Simulation summary

Task: estimate the HSE06 result for trigonal HgCd5S2Te4 in P3m1.
Answer: formation energy per atom -0.54 eV per atom